{"compound": "IGZO (InGaZnO4)", "space_group": "P2/m", "system": "zinc–oxygen divacancy, Ga and Zn ordered in rows, charge +1, spin 1/2, on the O site with 2 Ga and 2 Zn at a mean 1.99 Å, about C1 symmetry, nucleus: In with 6 O at 2.13 to 2.21 Å, 2.21 Å from the atom with the most spin", "method": "HSE06", "indium-115 quadrupole coupling constant eQV_zz/h [MHz]": 149, "asymmetry parameter of the electric-field-gradient (EFG) tensor": 0.27, "atomic spin population (Voronoi partitioning) [electrons]": -0.006, "s-projected spin magnetization within the atom's PAW sphere [electrons]": -0.005, "PAW-sphere p spin population of the atom [electrons]": -0.006, "d contribution to the site's PAW-sphere spin magnetisation [electrons]": 0.001}
{"compound": "c-silicon", "system": "Al-vacancy complex, charge -2, spin 1/2, about C2h symmetry, nucleus: Si with 4 Si at 2.35 to 2.36 Å, 3.98 Å from the atom with the most spin, mean of 4 alike", "method": "PBEsol on HSE06 geometries", "remark": "the isotropic part lacks core polarization", "A_iso(²⁹Si) [MHz]": -4.12, "anisotropic ²⁹Si hyperfine constant b (A∥ = a + 2b) [MHz]": -2.15}
{"compound": "a-SiO2 slab with 4.1 surface OH per nm²", "system": "reaction [C2H5O]* + MoF6 → F* + [C2H5O]MoF5 at a full inhibitor layer of ethanol (bound by EtOH + OH* → C2H5O* + H2O; 3.4 per nm²), at a gas pressure of 10 Pa, in a 1.45 nm² simulation cell", "method": "transition-state theory on HSE06-D3(BJ)//r2SCAN+rVV10", "remark": "not checked against measurements; one patch of a glass that a learned potential made; the slab has a lower form; with estimated vibrations", "k_B T² d ln k/dT for the reaction from the adsorbed state at 400 °C [eV]": 1.02, "log10 of the first-order rate constant for reaction of the adsorbed species, in s⁻¹, at 400 °C": 3.6, "log10 of the rate constant of the reverse reaction in s⁻¹ at 400 °C": 0.0, "log10 of the probability of reaction per gas-surface collision at 400 °C": -9.7}
{"compound": "rutile titanium dioxide", "system": "Ru atom occupying a Ti lattice site", "method": "HSE06", "emission bandwidth at 300 K for electron capture by a center of charge +1 [eV]": 0.65}
{"compound": "a free-standing (011) film of 8 cation layers cut from polar orthorhombic (Pca21) HfO2", "system": "polar axis c, at -3% biaxial strain, bare", "method": "HSE06 on r2SCAN+rVV10 geometries", "remark": "not checked against measurements; it may have no barrier to the lower form; only metastable; the k-mesh can miss a band edge", "ionisation potential at the positive polar surface [eV]": 5.49, "ionization energy of the negative polar surface [eV]": 7.16, "electron affinity E_vac − E_C on the side with positive bound polarization charge [eV]": 2.63, "depth of the conduction band minimum below the vacuum level of the negative polar face [eV]": 4.30, "calculated VBM–CBM gap (counting any surface states) [eV]": 2.9}
{"compound": "breakdown of MoO2(CH3)Br already adsorbed on molybdenum (111) into MoO2Br* and CH3*", "method": "harmonic transition-state theory on r2SCAN+rVV10//rev-vdW-DF2", "remark": "the same calculation in rev-vdW-DF2 missed its lab check on barriers", "log10(k_1/s⁻¹), forward step, T = 200 °C": 12.5, "log10(k_1/s⁻¹), forward step, T = 300 °C": 12.6, "log10(k_1/s⁻¹), forward step, T = 400 °C": 12.6, "log₁₀(k_−1/s⁻¹), reverse step, per site with θ = 1 for each reacting adsorbate, T = 300 °C": 9.1}
{"compound": "Al2O3(0001) (α phase, clean surface)", "system": "ordered monolayer of the carboxylic acid C13H26O2 (R-COOH → RCOO* + H*, R = dodecyl, H* on a surface anion), molecules packed at 2.56 per nm², 1 to a cell", "method": "rev-vdW-DF2", "remark": "this kind of calculation missed its lab check; such changes were mostly too negative", "work function shift relative to the uncoated surface, from the vacuum potential step in the absence of band bending [eV]": -0.22}
{"compound": "β-Si3N4(0001) with mixed NH2 (6.0 per nm²) and NH (6.0 per nm²) termination", "system": "reaction N-H* + SiH3(NSi2H6) → N-SiH2(NSi2H6)* + H2 (first ligand exchange), cell cross-section 1.50 nm² parallel to the surface", "method": "ωB97M-V//r2SCAN+rVV10", "remark": "r2SCAN+rVV10 missed its lab check on barriers", "ΔE‡ (from the adsorbed state) [eV]": 1.46, "TS energy vs. separated reactants [eV]": 0.91, "barrier for the back reaction of the adsorbed products [eV]": 1.64}
{"compound": "amorphous In-Ga-Zn oxide (In:Ga:Zn = 3:1:1)", "system": "O atom (bonded to 2 In and 2 Ga; 2.71 Å from the defect) at an O vacancy holding one H (charge +1; as H on metal; the missing O was bonded to 3 In and 1 Ga; nearest metals Ga at 2.0 Å, In at 2.3 Å, In at 2.4 Å, In at 2.5 Å and In at 2.9 Å)", "method": "r²SCAN", "remark": "such values missed their lab check; a learned potential made the glass", "¹⁷O quadrupole coupling constant (C_Q) [MHz]": 3.33, "EFG tensor asymmetry": 0.71}
{"compound": "the gas-phase dissociative ionization e⁻ + Al(NEt2)3 → Al(NEt2)2⁺ + NEt2 + 2 e⁻", "method": "B2GP-PLYP-D3(BJ)//ωB97X-D3(BJ)", "remark": "not checked against measurements", "E_th (thermochemical, 0 K) [eV]": 9.46}
{"compound": "CH3OH adsorbed on Ru(10-15)", "method": "detailed balance with unit sticking on RPBE//rev-vdW-DF2", "remark": "the same calculation in rev-vdW-DF2 missed its lab check on binding energies", "log10(k_d/s⁻¹) for desorption at 200 °C": 12.4, "log10(k_d/s⁻¹) for desorption at 300 °C": 13.0, "log10(k_d/s⁻¹) for desorption at 400 °C": 13.4}
{"compound": "AlI adsorbed on Al/Ni-terminated NiAl(110)", "method": "detailed balance with unit sticking on r2SCAN+rVV10//rev-vdW-DF2", "remark": "the same calculation in rev-vdW-DF2 missed its lab check on binding energies", "log10(k_d/s⁻¹) for desorption at 200 °C": -14.4, "log10(k_d/s⁻¹) for desorption at 300 °C": -9.1, "log10(k_d/s⁻¹) for desorption at 400 °C": -5.4}